r2SCAN+rVV10 run on SiOCN glass (H atomic fraction 11%, model stoichiometry Si40O40N18C10H14), reaction Si-O + HBr → Si-Br + H-O of one molecule with one Si-O bond, at a representative 1.61 Å Si–O bond, attacked Si coordinated by 2 O, 1 N and 1 C, leaving O by 2 Si, Si–O–Si angle 152° (remark: this method missed its lab check on reaction energies; the glass is a bond-switching model; the attacked bond doesn't fully break) finished: free energy of reaction (each gas at 1 bar, 25 °C) = 2.02 eV, free energy of reaction (each gas at 1 bar, 400 °C) = 2.62 eV, free energy of reaction (each gas at 1 bar, 900 °C) = 3.40 eV
r2SCAN+rVV10 run on a-CaMgSi2O6, reaction Ca-O + HF → Ca-F + H-O of one molecule with one Ca-O bond, at one 2.45 Å bond picked for a low product, with the attacked Ca bonded to 5 O, and the leaving O to 1 Si, 1 Mg and 1 Ca at angles of 98° and 137° to the bond (remark: this method missed its lab check on reaction energies; a learned potential made the glass; other bonds change too; the search is unsure in glasses with a metal; the molecule falls apart with no barrier) finished: free energy of reaction (each gas at 1 bar, 25 °C) = -1.36 eV, free energy of reaction (each gas at 1 bar, 400 °C) = -0.78 eV, free energy of reaction (each gas at 1 bar, 900 °C) = -0.02 eV
r2SCAN+rVV10 run on a-InGaZnO4, reaction In-O + HBr → In-Br + H-O of one molecule with one In-O bond, for one 2.09 Å bond chosen for a low-energy transition state, attacked In bonded to 5 O, leaving O bonded to 1 Zn and 2 In at 93° and 132° to that bond (remark: this method missed its lab check on reaction energies; a learned potential made the glass; other bonds change too; the search is unsure in glasses with a metal; the molecule falls apart with no barrier; includes a lasting rearrangement of the glass) finished: free energy of reaction (each gas at 1 bar, 25 °C) = 0.25 eV, free energy of reaction (each gas at 1 bar, 400 °C) = 0.86 eV, free energy of reaction (each gas at 1 bar, 900 °C) = 1.64 eV